Calculated properties

4H-SiC, point defect Na(C), 4H, C(h) site, q = +3, Na off-site in an interstitial-vacancy-like geometry
functional: HSE06 hybrid DFT
remark: from a small supercell, whose images affect the defect strongly
Na–C distance (3rd to 4th nearest C among the neighbors of Na and of its initial site): 2.45 angstrom
radial force constant for the 3rd to 4th shortest Na–C contacts (counting C atoms neighbouring Na or its unrelaxed site): 1.4 eV/Å²
4th shortest Na···Si contact distance among Si atoms adjacent to Na or to its initial position: 3.07 angstrom
radial force constant for the 4th shortest Na–Si contact (counting Si atoms neighbouring Na or its unrelaxed site): 1.0 eV/Å²